r²SCAN gives migration of the hydrogen interstitial in hexagonal rhenium (P63/mmc, No. 194) (top of the minimum-energy path for diffusion along [001], 3 Re in the first coordination shell of H) a partial charge on hydrogen from Bader analysis of -0.36 e and a V_Bader(H) of 2.7 Å³.